First-principles data

OTl2 [R-3m], electron carriers | HSE06 + spin-orbit coupling | Seebeck coefficient α for a doping density of 1e+18/cm³ at 600 K -541 μV K⁻¹ | Seebeck coefficient α for a doping density of 1e+19/cm³ at 600 K -345 μV K⁻¹ | Seebeck coefficient α for a doping density of 1e+20/cm³ at 600 K -164 μV K⁻¹ | Seebeck coefficient α for a doping density of 1e+21/cm³ at 600 K -55 μV K⁻¹
ZrSe3 [P21/m] | HSE06 + spin-orbit coupling | electrical conductivity per relaxation time σ/τ of the undoped material in its most conductive direction at 600 K 0.0025 ×10¹⁸ per Ω m s | electrical conductivity per relaxation time σ/τ of the undoped material in its most conductive direction at 900 K 0.10 ×10¹⁸ per Ω m s | electrical conductivity divided by relaxation time (undoped, second-best conducting axis, 600 K) 0.0012 ×10¹⁸ per Ω m s | electrical conductivity divided by relaxation time (undoped, second-best conducting axis, 900 K) 0.042 ×10¹⁸ per Ω m s | undoped conductivity-to-relaxation-time ratio in the third most conductive principal direction at 600 K 0.00015 ×10¹⁸ per Ω m s | undoped conductivity-to-relaxation-time ratio in the third most conductive principal direction at 900 K 0.0045 ×10¹⁸ per Ω m s
Pt2Sn3 [P63/mmc] | PBEsol + spin-orbit coupling | plasma frequency 5.1 eV | rms Fermi velocity 0.81 ×10⁶ m/s | density of states at the Fermi level for both spins 0.32 per eV per atom | λep 0.40 | transport EPC parameter 0.39 | median phonon energy weighted by α_tr²F(ω)/ω 8.6 meV
wurtzite AlSb | r²SCAN + spin-orbit coupling (remark: The undoped crystal's own electrons and holes change the coefficient by 10 μV/K or more up to 10¹⁸ per cm³ at 900 K, and the second set's often at heavier doping and lower temperature too. Those values hang on the gap, and on giving electrons and holes the same relaxation time. r2SCAN usually makes a gap too narrow. HSE06 gives these bands a gap of 1.42 eV) | intrinsic carrier concentration at 900 K 6.2e+16 cm⁻³
Li6MoN4 [P42/nmc] | r2SCAN | mean onsite force constant of the lithium atoms 81 N/m | mean onsite force constant of the molybdenum atoms 743 N/m | mean onsite force constant of the nitrogen atoms 244 N/m
C2V3 [R-3c] | r2SCAN | intrinsic resistivity at 300 K 54.0 uOhm cm
α-O4TeV, T = 600 K | r²SCAN+U+rVV10 | κL along a 1.9 W/m·K | lattice thermal conductivity κl in the b direction 2.3 W/m·K | κL along c 4.6 W/m·K
Au2CuPS4 [P1] | r2SCAN | highest thickness-shear piezoelectric coupling K² 6.8 % | thin-film piezo coefficient e31f (max.) 0.33 C/m2 | max. energy harvesting FoM 1.2 GPa
TaW3 [Fm-3m] | r2SCAN | average linear thermal expansivity at T = 300 K 4.6 ×10⁻⁶ K⁻¹ | average linear CTE (300–1000 K) 4.8 ×10⁻⁶ K⁻¹ | full-QHA average linear expansion coefficient α at 300 K 4.7 ×10⁻⁶ K⁻¹ | average Gruneisen parameter at 300 K 1.62 | (∂P/∂T)_V at 300 K 3.9 MPa/K | relative volume increase due to zero-point motion 0.17 % of volume
BaC2Ca2F2O6 [Cmcm], T = 300 K | r2SCAN | median mean free path Λ of thermal energy carriers 12 nm | median group velocity of heat-carrying phonons 2.7 km s⁻¹ | median lifetime of heat-carrying phonons 4.5 ps
Ga2(HPO3)3 [P63/m] | r2SCAN | mean onsite force constant of the gallium atoms 295 N/m | mean onsite force constant of the hydrogen atoms 162 N/m | mean onsite force constant of the phosphorus atoms 992 N/m | mean onsite force constant of the oxygen atoms 369 N/m
chalcopyrite As2BeGe, T = 300 K | r2SCAN | upper cut-off frequency enclosing 50% of the integrated spectral thermal conductivity κ(ω) for 100 nm grains 94 cm-1 | upper cut-off frequency enclosing 90% of the integrated spectral thermal conductivity κ(ω) for 100 nm grains 177 cm-1
AsBiSr3 [Pmmn], mobile holes (h⁺) | HSE06 + spin-orbit coupling | peak thermoelectric power factor per relaxation time at 600 K for a thermopower magnitude of 100 μV/K or more 8.5 ×10¹⁰ W/(m K² s)
InSbS [Cm], electrons | HSE06 + spin-orbit coupling | maximum power factor divided by relaxation time at 300 K 7.8 ×10¹⁰ W/(m K² s) | maximum power factor divided by relaxation time at 600 K 28 ×10¹⁰ W/(m K² s) | maximum power factor divided by relaxation time at 900 K 52 ×10¹⁰ W/(m K² s)
β-SSn [Cmcm], electron carriers | r²SCAN + spin-orbit coupling (remark: The undoped crystal's own electrons and holes change the coefficient by 10 μV/K or more up to 10¹⁸ per cm³ at 600 K and up to 10¹⁹ at 900 K, and the second set's often at heavier doping and lower temperature too. Those values, of which some even have their sign reversed, hang on the gap, and on giving electrons and holes the same relaxation time. r2SCAN usually makes a gap too narrow. HSE06 gives these bands a gap of 0.55 eV) | maximum power factor divided by relaxation time at 300 K 9.9 ×10¹⁰ W/(m K² s) | maximum power factor divided by relaxation time at 600 K 35 ×10¹⁰ W/(m K² s) | maximum power factor divided by relaxation time at 900 K 73 ×10¹⁰ W/(m K² s)
Cr2S2IBr [Pmm2], at 300 K | r²SCAN+rVV10 | phonon thermal conductivity (κph) 7.8 W/m·K | isotopically pure κph 7.9 W/m·K | lattice thermal conductivity at a grain size of 100 nm 5.1 W/m·K | lattice component of thermal diffusivity 4.9 mm²/s | volumetric heat capacity at constant volume 1.58 MJ/(m³ K) | heat-capacity-weighted anharmonic linewidth-to-frequency ratio in percent 0.92
MgMn2V2O8 [Amm2], at 600 K | r²SCAN+U | phonon thermal conductivity (κph) 1.9 W/m·K | isotopically pure κph 1.9 W/m·K | lattice thermal conductivity at a grain size of 100 nm 1.7 W/m·K | lattice component of thermal diffusivity 0.62 mm²/s | volumetric heat capacity at constant volume 3.05 MJ/(m³ K) | heat-capacity-weighted anharmonic linewidth-to-frequency ratio in percent 7.3
Ge7Nb10 [P-31m] | r2SCAN | λep 0.53 | proportion of the total e-ph coupling strength λ carried by the three lowest-lying branches 12 % | superconducting critical temperature Tc 1.8 K | anisotropic Tc 1.8 K | critical temperature Tc estimated with McMillan's equation 2.0 K | Allen-Dynes superconducting critical temperature 2.0 K
Ba3CdO9Ta2 [P-3m1] | r2SCAN | high-frequency dielectric constant 4.37 | phonon contribution to the static permittivity 41.1 | RI 2.09 | refractive index anisotropy (Δn) 0.023 | reflectivity below the band gap 0.125 | αel 27.6 Å³ per formula unit
F13Na5Zr2 [C2/m] | r2SCAN | highest polar LO phonon frequency 599 cm-1
FeB-type GeZr, T = 300 K | r2SCAN | force from third-order IFCs as % of that from second-order IFCs at classical thermal displacements 14 | percentage contribution of four-phonon processes to the scattering of heat-carrying phonons 6 | 100 × κC/(κP + κC) 1
CdSSeZn [P3m1] | r2SCAN | u_rms,∥c(S, 298 K) 0.104 Å | square root of the mean-square displacement (MSD) of S along an axis normal to c at 298 K 0.101 Å
V7S8 [P-1], at 600 K | r2SCAN | a-axis lattice thermal conductivity of a single 100 nm grain 2.8 W/m·K | grain-interior phonon thermal conductivity parallel to b at 100 nm grain size 2.8 W/m·K | intragranular κ_lat along the c axis (grain size 100 nm) 3.6 W/m·K
InP3Si [Pnma], electron carriers | r²SCAN + spin-orbit coupling (remark: The undoped crystal's own electrons and holes change the coefficient by 10 μV/K or more up to 10¹⁸ per cm³ at 300 K, up to 10¹⁹ at 600 K and up to 10²⁰ at 900 K, and the second set's often at heavier doping and lower temperature too. Those values hang on the gap, and on giving electrons and holes the same relaxation time. r2SCAN usually makes a gap too narrow. HSE06 gives these bands a gap of 0.50 eV) | Seebeck coefficient α for a doping density of 1e+18/cm³ at 300 K -292 μV K⁻¹ | Seebeck coefficient α for a doping density of 1e+19/cm³ at 300 K -260 μV K⁻¹ | Seebeck coefficient α for a doping density of 1e+20/cm³ at 300 K -113 μV K⁻¹ | Seebeck coefficient α for a doping density of 1e+21/cm³ at 300 K -39 μV K⁻¹